DFT results

Q: What does DFT (r2SCAN) give for a 2D sheet of PtSe (in the unit cell of PtTe)?
A: The theoretical VBM–CBM gap is 0.00 eV.

Task: estimate the HSE06@PBE result for Al$_{2}$GaP$_{3}$ in P3m1, No. 156 (in the unit cell of GaAl$_{2}$As$_{3}$).
Answer: theoretical VBM–CBM gap 2.24 eV